triclinic Ag4AlGa3Te8 (space group P1) by r2SCAN-L -> computed band-gap energy 0.9 eV
monoclinic Sc3GaN4 (space group C2/c) by HSE06 -> computed band-gap energy 1.7 eV